DFT results

When the band of the symmetric Ru-C stretch of CH bonded to two C and Ru (mixed with the skeletal bend at Ru bonded to seven C and O; one mode per cell) at the reacting site after the step O-H* + RuCpEt(CO)2 → O-Ru(C5H5)(CO)2* + C2H6 on (101) surface of α-cristobalite SiO2 with 4.9 Q³ silanols/nm² (cell covering 1.6 square nanometres) is calculated with DFT-PBEsol (remark: not checked against measurements; the product may have lower forms; less sure, as it couples to atoms that were held), the IR band intensity per simulation cell (electric field along the surface normal) is 3.4 km/mol.